{"compound": "orthorhombic InSrRbO₃", "space_group": "Cmcm", "method": "DFT-r2SCAN", "effective mass of electrons [m_0]": 0.39}
{"compound": "cubic IrNiBa₂O₆", "space_group": "Fm-3m", "method": "r2SCAN+U shifted to the HSE06 gap", "long-wavelength index of refraction": 2.53, "clamped-ion dielectric permittivity ε(∞)": 6.41, "real part of the complex refractive index at 589 nm": 3.21, "optical absorption edge at 1 μm⁻¹ (direct transitions only) [eV]": 2.07, "calculated absorption onset energy minus bandgap [eV]": 0.13, "optical absorption edge at 10 μm⁻¹ (direct transitions only) [eV]": 2.38}